Calculated properties

Hf₂InN in #194 by hybrid DFT (HSE06) -> ρ_calc 12.03 g/cm^3, formation energy ΔEcp relative to the most competing phases -35 meV atom⁻¹